| compound | space group | method | result |
|---|---|---|---|
| Mg₃HfPd₁₂ | P4/mmm, No. 123 | r2SCAN meta-GGA | n(Hf 5d) per atom summed over filled states 2.7; Hf 5d-band center vs. EF (occupied states) -3.17 eV; n(Pd 4d) per atom summed over filled states 9.4; Pd 4d-band center vs. EF (occupied states) -2.67 eV |
| La2InAl5 | Amm2 | r2SCAN meta-GGA | plasma energy 3.31 eV; rms Fermi velocity ⟨v_F²⟩^(1/2) 5.36 ×10⁵ m/s; ρλ 25.7 ×10⁻¹⁶ Ω m²; smallest principal plasma frequency 2.59 eV; largest principal plasma frequency 4.41 eV; ρλ product along the best axis 14.8 ×10⁻¹⁶ Ω m² |
| Mo₄Mn | I4/m, No. 87 | r2SCAN meta-GGA | ρλ along the worst axis 15.8 ×10⁻¹⁶ Ω m² |
| La₄Pd₃Ge | Pmm2, No. 25 | r2SCAN meta-GGA | reflectivity for light of wavelength 450 nm 43 %; reflectivity for light of wavelength 550 nm 49 %; reflectivity for light of wavelength 633 nm 52 %; reflectivity for light of wavelength 650 nm 53 % |
| HgPaSnI₆ | P-31c, No. 163 | r²SCAN+rVV10 | cell volume per atom 46.5 Å³/atom |
| La₃ZnGa₂ | P4/mmm, No. 123 | r2SCAN meta-GGA | ε2 at 0.5 eV excluding the intraband (Drude) term 38; ε2 at 0.75 eV excluding the intraband (Drude) term 27; ε2 at 1 eV excluding the intraband (Drude) term 37; ε2 at 1.25 eV excluding the intraband (Drude) term 46; ε2 at 1.5 eV excluding the intraband (Drude) term 38; ε2 at 2 eV excluding the intraband (Drude) term 23 |
| Mo2RuB2 | Pnnm | r2SCAN meta-GGA | nearest-neighbour B–B distance 1.86 Å; minimum ruthenium–boron bond distance d_min 2.17 Å; minimum molybdenum–boron bond distance d_min 2.28 Å |
| Li₃CmS₃ | R-3, No. 148 | r2SCAN meta-GGA | Cm spin moment magnitude (with SOC) 6.51 μB |
| Sc₄SnAsSe₂ | P2/m, No. 10 | r2SCAN meta-GGA | bare Drude plasma energy 3.56 eV; lowest principal unscreened plasma frequency 3.49 eV; position of the lowest plasmon resonance 17.20 eV; solar absorptivity of the opaque material 58 %; visible light transmittance of a 10 nm film 38 %; width of the photon-energy range with hyperbolic dispersion 0.00 eV |
| Hf4AsTe5 | C2/m | r²SCAN+rVV10 | absorptive part ε2 of the interband dielectric function averaged from 800 to 2500 nm 12 |
| Ti3BiH | Pm-3m | r2SCAN meta-GGA | Vzz at the Ti nucleus -5.19 ×10²¹ V/m²; EFG asymmetry (Ti) 0.07; Ti quadrupolar coupling magnitude 31.0 MHz; highest ν_NQR(Ti) 6.64 MHz; Vzz at the H nucleus 0.00 ×10²¹ V/m² |
| LaRh₂Pd₃ | Cmmm, No. 65 | r2SCAN meta-GGA | mean Bader charge on lanthanum atoms 1.69 e; mean Bader charge on rhodium atoms -0.30 e; mean Bader charge on palladium atoms -0.36 e |
| RbInP2O7 | P21/c | r2SCAN meta-GGA | me* 0.52 m_e |
| Y₂CdF₈ | C2/m, No. 12 | r2SCAN meta-GGA | formation energy relative to the convex hull 30 meV/atom; cohesive energy of the solid 5.40 eV/atom; crystal density 5.51 g cm⁻³ |
| LiSrAsS₃ | P2₁/c, No. 14 | r2SCAN meta-GGA | mean Bader charge on lithium atoms 0.90 e; mean Bader charge on strontium atoms 1.56 e; mean Bader charge on arsenic atoms 0.81 e; mean Bader charge on sulfur atoms -1.09 e |
| Pd₂Au₂In₃ | Cmmm, No. 65 | r2SCAN meta-GGA | DOS at the Fermi level 0.32 per eV per atom |